* OsCaSi2 in P21/m, No. 11: the bands' velocities (r²SCAN, with PBEsol's spin-orbit correction) plasma energy in r2SCAN 3.76 eV
* η-Hf3N2: r²SCAN plasma energy in r2SCAN 3.61 eV, resistivity at 300 K of a square wire 8 nm wide in r2SCAN 36.8 μΩ cm, phonon-limited resistivity at 77 K by Ziman's formula in r2SCAN 3.67 μΩ cm, Drude lifetime of the electrons at 300 K in r2SCAN 13.0 fs, rise of the phonon-limited resistivity with temperature at 300 K in r2SCAN 0.409 % per K, ratio of the highest to the lowest resistivity by direction 1.82
* Cd2Au4Ca in I4/mmm, No. 139: the bands' velocities (r²SCAN, with PBEsol's spin-orbit correction) plasma energy in r2SCAN 5.26 eV
* YRuCu in Imma: r²SCAN plasma energy in r2SCAN 4.27 eV, resistivity at 300 K of a square wire 8 nm wide in r2SCAN 22.0 μΩ cm, phonon-limited resistivity at 77 K by Ziman's formula in r2SCAN 4.29 μΩ cm, Drude lifetime of the electrons at 300 K in r2SCAN 10.7 fs, rise of the phonon-limited resistivity with temperature at 300 K 0.356 % per K, ratio of the highest to the lowest resistivity by direction in r2SCAN 2.32